Simulation summary

With r²SCAN (on a learned potential's structures, which DFT didn't relax again where its forces were small, with any size correction from that potential's own relaxations), we obtain for delta′-NbN [P63/mmc] (ion: N, by: vacancy, directions: 1) an Em(V_N) along the lowest-barrier path of 3.46 eV.